Calculated properties

When AsFeGaO₆Sb (R3) (1/1 superlattice) is calculated with GGA-PBE (remark: not the ground state), the formation energy is -1.29 eV per atom. When tetragonal tungstia (P4/nmm) is calculated with GGA-PBEsol, the formation energy is -2.18 eV per atom. In the lab, WO3 (P21/c) shows a formation enthalpy of -195.7 kcal/mol, or -2.122 eV/atom (298 K). When AsBaNi₂P (Cmme) (2/2 superlattice) is calculated with MACE-MPA-0 (machine-learned potential), the formation energy is -0.72 eV per atom. We ran DFT-LDA on N₂NbTa (P-6m2) and found that its formation energy is -1.58 eV per atom.